First-principles data

ordered Ge0.25Si0.75 (space group P3m1), biaxial ε∥ = -1.5%, (0001) plane; DFT (r2SCAN) (remark: doubtful); conduction-band effective mass: 0.24 m₀
AlGa5N6 (space group R3); DFT (PBEsol); conduction-band effective mass: 0.20 m₀
I2NaO8Rb (space group R3m); PBE+D3(BJ); conduction-band effective mass: 0.88 m₀
InSi2VO8 (space group I-4m2); RPBE; conduction-band effective mass: 2.20 m₀
GaInS3 (space group R32); DFT (PBEsol); conduction-band effective mass: 0.07 m₀
AsI3 (space group R-3), at 1.5 GPa; DFT (r2SCAN); conduction-band effective mass: 0.46 m₀
S8Sn3Zr (space group R-3m), biaxial ε∥ = +0.75%, (0001) plane; DFT (r2SCAN); conduction-band effective mass: 0.47 m₀
B2NP (space group Amm2), at 2 GPa; rVV10; conduction-band effective mass: 0.43 m₀
Ge2SbScTe5 (space group P3m1); DFT-LDA (remark: doubtful: the gap is so narrow that the bands may be inverted); conduction-band effective mass: 0.18 m₀
Cl5Cs2ISn (space group I4mm), biaxial ε∥ = +1.5%, (100) plane; DFT (PBE); conduction-band effective mass: 0.58 m₀
Al3La2O9Y (space group P4/mmm), biaxially strained by +1.5% in the (001) plane, cell otherwise fixed; DFT (r2SCAN); conduction-band effective mass: 0.55 m₀
O3ScY (space group P3m1); DFT-LDA; conduction-band effective mass: 0.96 m₀
Ta3NbO10 (space group Pmm2), -1% biaxial strain in the (100) plane; DFT (PBE); conduction-band effective mass: 0.59 m₀
GeO6Si2 (space group C222), biaxial ε∥ = +1.2%, (100) plane; DFT (PBEsol); conduction-band effective mass: 0.54 m₀
PbS7Zn6 (space group R3m); DFT (PBE); conduction-band effective mass: 1.10 m₀
rosiaite-type O6PbSb2, biaxial ε∥ = +2.4%, (10-10) plane; DFT (PBEsol); conduction-band effective mass: 0.39 m₀
GaPSe4 (space group I-4), biaxial ε∥ = -3.6%, (001) plane; RPBE; conduction-band effective mass: 1.11 m₀
GaAl7P8 (space group Pm), -1% uniaxial strain along [010]; LAK; conduction-band effective mass: 0.35 m₀
ordered W0.5Mo0.5Te2 (space group P-3m1); rev-vdW-DF2; conduction-band effective mass: 0.49 m₀
Ge2HfO8Zr (space group Pmmm); DFT (PBEsol); conduction-band effective mass: 0.26 m₀
trigonal Se, biaxial ε∥ = +2%, (0001) plane; DFT-LDA (remark: doubtful: it relaxed to a cell whose proportions differ from the given one's by over 8%); conduction-band effective mass: 0.08 m₀
B2Cd2O5 (space group P-1); mBJ; conduction-band effective mass: 0.52 m₀
F10HfSn3 (space group Pmmm); GLLB-SC; conduction-band effective mass: 0.51 m₀
Al3AsSb2 (space group P3m1); revTPSS; conduction-band effective mass: 0.12 m₀
ordered Ge0.5Si0.5O2 (space group P2_1/c), uniaxially strained by -0.5% along [010]; PW91 (remark: doubtful: the differences between the cells may be largely numerical noise or rounding); conduction-band effective mass: 0.36 m₀
BaHf2O6Pb (space group I4mm); DFT (r2SCAN); conduction-band effective mass: 0.44 m₀
C2CaO6Sr (space group Pmc2_1), biaxial ε∥ = +1.5%, (001) plane; r2SCAN+D4; conduction-band effective mass: 1.10 m₀
CdPbO2 (space group P4mm); DFT (PBE); conduction-band effective mass: 0.71 m₀
Pb6SeTe5 (space group P-3m1), +1% uniaxial strain along [11-20]; DFT (r2SCAN); conduction-band effective mass: 0.18 m₀
baddeleyite-type HfO2, biaxial ε∥ = -3%, (001) plane; DFT (PBEsol); conduction-band effective mass: 1.42 m₀
YLu3Ni4Sb4 (space group P-43m), at 12 GPa; DFT (PBEsol) (remark: doubtful: the gap is so narrow that the bands may be inverted); conduction-band effective mass: 0.67 m₀
HfGeSi2O8 (space group I-4m2); DFT (PBEsol); conduction-band effective mass: 0.38 m₀